Calculated properties

Compound & Symmetry & Method & Remark & Formation energy [eV per atom] \\
\hline
CsCd₂GaSe₄ & I4̄2m, tetragonal & TM & - & -0.67 \\
Cd₃ZnTe₄ & Cm, monoclinic & SCAN & doubtful: it includes the strain energy of another functional's geometry & -0.46 \\
Ti₂C & R3̄m, rhombohedral & r2SCAN meta-GGA & - & -0.78 \\
CaTiIr₂ & P4/mmm, tetragonal & MS-PBEl & doubtful: it includes the strain energy of another functional's geometry & -0.54 \\
Tl₃Cd₂Cl₇ & I4/mmm, tetragonal & r2SCAN meta-GGA & - & -1.28 \\
Rb5NaO2Te & P4/mmm & mBEEF & - & -1.15 \\
TaNiCuZn & F4̄3m, cubic & PET-OMat-S (machine-learned potential) & - & -0.11 \\
WRh & P4/mmm & DFT (PBEsol) & - & -0.19 \\